{"compound": "TaNb₂Mo₂Rh", "space_group": "I4mm, No. 107", "system": "pressurized to 8 GPa", "method": "GGA-PBEsol", "density of states within about 0.4 eV of the Fermi energy [states/eV per atom]": 0.677}
{"compound": "ScRh₃B₂", "space_group": "P6/mmm, No. 191", "method": "AM05", "density of states within about 0.4 eV of the Fermi energy [states/eV per atom]": 0.454}
{"compound": "Ni₃In₂Sn", "space_group": "R32, No. 155", "method": "r²SCAN", "density of states within about 0.4 eV of the Fermi energy [states/eV per atom]": 0.478, "largest normal-mode wavenumber at the simulation cell's Brillouin-zone center [cm-1]": 230.4}
{"compound": "Pt2AgGa", "space_group": "Fmmm", "method": "r²SCAN", "density of states within about 0.4 eV of the Fermi energy [states/eV per atom]": 0.246, "largest normal-mode wavenumber at the simulation cell's Brillouin-zone center [cm-1]": 206.7}